SG4 run on In6TeS2Se3 (space group Cm, #8) (remark: doubtful: it includes the strain energy of another functional's geometry) finished: heat of formation = -0.41 eV per atom
GGA-PBEsol run on Au2SrP (space group I-4m2, #119), Se_{P} center, site fraction 1/9 finished: mean density of states in a window of roughly ±0.4 eV centred on EF = 0.374 states/eV per atom